DFT results

Task: estimate the LAK on r2SCAN geometries result for an O atom (bonded to 1 In and 2 Ga; 2.65 Å from the defect) at an O vacancy (charge 0; the missing O was bonded to 2 In, 1 Ga and 1 Zn; nearest metals In at 1.8 Å, Zn at 1.9 Å, Ga at 2.2 Å, In at 2.7 Å and Zn at 3.2 Å) in amorphous InGaZnO₄ (remark: such values missed their lab check; a learned potential made the glass).
Answer: ¹⁷O QCC (C_Q) 5.58 MHz